Q: What does r²SCAN+rVV10 give for CsK₂At₃ (P3̄m1)?
A: The electron density-of-states effective mass is 0.28 mₑ, the 300 K effective density of conduction-band states NC is 3.8e+18 cm^-3, the gap to the next-higher conduction band is 1.24 eV, the hole effective mass mh* is 2.4 mₑ, the mh* (DOS) is 3.0 mₑ and the effective valence band density of states (300 K) is 1.3e+20 cm^-3.

Q: What does r²SCAN+rVV10 shifted to the HSE06 gap give for KSmIn2I6 (R3)?
A: The ordinary-ray index of refraction at a wavelength of 589 nm is 2.30 and the c-axis refractive index at 589 nm is 2.22.

Task: estimate the r2SCAN result for La₈Co₃ (R3̄).
Answer: N(EF) 0.91 per eV per atom

Task: estimate the r2SCAN result for SrBiPtO6 (P312).
Answer: Re(ε) at 633 nm 4.6 and ε2 at 633 nm 0.52

Task: estimate the r2SCAN result for La₃Au₄Al₄ (Immm).
Answer: B0 89 GPa

Q: What does r2SCAN give for Ni₂Rh₃Cu (C2/c)?
A: The EFG tensor eigenvalue Vzz for Ni is -1.44 ×10²¹ V/m², the nickel electric field gradient (EFG) asymmetry parameter is 0.86, the absolute value of eQV_zz/h at the nickel nucleus is 5.65 MHz, the highest nuclear quadrupole resonance frequency of nickel is 3.15 MHz, the EFG tensor eigenvalue Vzz for Cu is -0.30 ×10²¹ V/m² and the copper electric field gradient (EFG) asymmetry parameter is 0.72.

Q: What does r2SCAN give for Pd₉SnSb₂ (P4/mmm)?
A: The Re(ε) at 633 nm is -8.2 and the ε2 at 633 nm is 35.

Task: estimate the r2SCAN result for Hf₄FeNi (I422).
Answer: elastic stiffness constant C11 155 GPa, elastic stiffness constant C12 139 GPa, elastic stiffness constant C13 86.2 GPa, elastic stiffness constant C33 200 GPa, elastic stiffness constant C44 35.0 GPa and elastic stiffness constant C66 40.6 GPa